DFT results

crystal  space group  theory  energy relative to the I4/mmm structure [meV/atom]
orthorhombic Ta2O5  Cmmm, No. 65  SevenNet-0 (machine-learned potential)  -104.4
orthorhombic Nb2O5  Pbam, No. 55  GGA-PBEsol  -65.32